Q: What does LAK on r²SCAN geometries give for an O atom (bonded to 1 In and 2 Ga; 3.46 Å from the defect) at an O vacancy (charge 0; the missing O was bonded to 2 In and 1 Ga; nearest metals In at 1.9 Å, In at 2.0 Å, Ga at 2.9 Å, Zn at 3.9 Å and Zn at 4.0 Å) in low-density amorphous InGaZnO4 (5.53 g/cm³) (remark: such values missed their lab check; a learned potential made the glass)?
A: The oxygen-17 quadrupolar coupling C_Q is 3.85 MHz.